Simulation summary

- monoclinic Mo6W3Nb2(110) slab (space group C2/m), slab thickness = 8.8 Å: PET-OMAD-S (machine-learned potential) surface energy 3.1 J/m²